Calculations on Be$_{2}$CdZnSe$_{2}$S$_{2}$ (C2) with DFT (PBEsol) yield a total (electronic + ionic) dielectric constant of 9.3.